First-principles data

A complex of La replacing Zr and a H interstitial (La_Zr–H_i) in m-zirconia (q = +1, S = 1/2, approximately C1 symmetry) was studied in r²SCAN on HSE06 geometries (remark: a lower, rearranged state exists), where its net unpaired spin on all hydrogen atoms combined equals 0.00 electrons, its net unpaired spin on all lanthanum atoms combined equals 0.03 electrons, its net unpaired spin on all oxygen atoms combined equals 1.00 electrons and its net unpaired spin on all zirconium atoms combined equals -0.03 electrons.